Simulation summary

| compound | space group | case | theory | remark | surface energy σ [J m⁻²] |
|---|---|---|---|---|---|
| BaKPSe₄ | No. 62 | (201) slab | r2SCAN+rVV10 | - | 0.32 |
| Li2Ca2Cu15 | R-3m | (11-23) surface | r2SCAN meta-GGA | - | 1.30 |
| In5Bi3 | I4/mcm | (112) surface | DFT-LDA | - | 0.50 |
| ZnSr₂SbP | No. 36 | (010) slab | r2SCAN meta-GGA | - | 0.65 |
| CuHf₂Si₄ | No. 63 | (101) slab | r2SCAN+rVV10 | - | 2.15 |
| Fe6SiB2 | P-62m | (11-21) surface | r2SCAN meta-GGA | - | 2.05 |
| GaLiPo₂ | No. 122 | (110) slab | r2SCAN+rVV10 | - | 0.37 |
| ZnBe2Se3 | Imm2 | (010) surface | r2SCAN meta-GGA | - | 0.51 |
| Al2GeTe | I-42d | (102) surface | r2SCAN+rVV10 | - | 0.83 |
| BeCaGe | No. 187 | (101̄1) slab | r2SCAN meta-GGA | - | 1.09 |
| GeSb₃Te₆ | No. 11 | (102̄) slab | r2SCAN+rVV10 | - | 0.18 |
| TlGaCl4 | Pnma | (001) surface | r2SCAN meta-GGA | - | 0.07 |
| Zr3NbCo8 | R3m | (01-15) surface | r2SCAN meta-GGA | - | 2.41 |
| Ruddlesden-Popper Sr3Fe2O6 | I4/mmm | (101) surface | r2SCAN meta-GGA | - | 0.91 |
| Ca4Cu | C2/m | (20-1) surface | r2SCAN meta-GGA | - | 0.49 |
| Nb2MnFe3 | P63/mmc | (10-13) surface | r2SCAN meta-GGA | - | 2.61 |
| MgCuAgSiTe₄ | No. 82 | (103) slab | r2SCAN+rVV10 | - | 0.48 |
| Cu₂Sc | No. 139 | (112) slab | r2SCAN meta-GGA | - | 1.54 |
| Ti4Al2ON | P-3m1 | (01-11) surface | r2SCAN meta-GGA | - | 1.92 |
| Fe3Si | Fm-3m | (210) surface | r2SCAN meta-GGA | - | 2.26 |
| Ge₂Te₃ | No. 166 | (0001) slab | r2SCAN+rVV10 | - | 0.18 |
| HgAg₂O₂ | No. 96 | (110) slab | r2SCAN meta-GGA | - | 0.53 |
| AlCd₂AgS₄ | No. 121 | (001) slab | r2SCAN meta-GGA | - | 0.58 |
| GdRhTe | F-43m | (110) surface | r2SCAN meta-GGA | - | 0.94 |
| monoclinic Cr₂NaK₃O₈ | - | (001) slab, spin-restricted | r2SCAN meta-GGA | may be polar | 0.75 |
| Pt₈Nd₂Si | No. 38 | (140) slab | r2SCAN meta-GGA | - | 1.64 |
| ZnBa₂Sb₂ | No. 72 | (120) slab | r2SCAN+rVV10 | - | 0.58 |
| SnCa₃Te₄ | No. 123 | (111) slab | r2SCAN meta-GGA | - | 0.36 |
| ThLa₂Se₅ | No. 62 | (110) slab | r2SCAN meta-GGA | - | 0.63 |
| IrBa₃O₅ | No. 71 | (121) slab | r2SCAN meta-GGA | - | 0.84 |
| Sc₃As₂S | No. 71 | (103) slab | r2SCAN+rVV10 | - | 0.86 |
| MoHfC₂ | No. 194 | (101̄0) slab | r2SCAN meta-GGA | - | 2.94 |